Simulation summary

crystal, space group, method, remark, result
tetragonal Ca1 F4 S2 Sb2, "I4/mmm, No. 139", DFT-r2SCAN, -, crystallographic density Dx 4.97 g/cm^3; decomposition energy (negative if stable) 121 meV atom⁻¹; crystal binding energy relative to isolated atoms 3.96 eV/atom
hexagonal Co3 Ga1, "P6₃/mmc, No. 194", DFT-r2SCAN, -, crystallographic density Dx 8.96 g/cm^3; decomposition energy (negative if stable) 82 meV atom⁻¹; crystal binding energy relative to isolated atoms 4.27 eV/atom; DOS at EF 1.17 per eV per atom
tetragonal I2 O1 Rb4, "I4/mmm, No. 139", "TDDFT on the F centre (PBE0, in an embedded cluster)", -, TDDFT mean energy of the F-centre absorption band 1.89 eV; TD-DFT energy of the lowest component of the F-centre absorption band 1.82 eV; splitting of the F-center band components at the TD-DFT level 0.20 eV
rhombohedral Ga3 Ni4 Si1, "R3, No. 146", DFT-r2SCAN, -, magnetic moment 0.00 μB/atom
monoclinic As7 Au8 O32 V1, "C2, No. 5", DFT-r2SCAN, -, atomic volume 15.5 Å³/atom
orthorhombic Er1 Hg1 Rb1 Te3(0 1 0) surface, "Cmcm, No. 63", r²SCAN+rVV10, 4f levels left out, electron affinity Eea calculated with a semilocal XC functional 1.81 eV; semilocal IP 3.01 eV
monoclinic As24 Ga31 Sb8 W1, "Cm, No. 8", r²SCAN+rVV10, -, maximum magnetic moment on an individual atom 1.39 μB; spontaneous magnetization 0.02 T
Ca2GaGeN, P21/m, DFT-r2SCAN, -, atomic volume 20.2 Å³/atom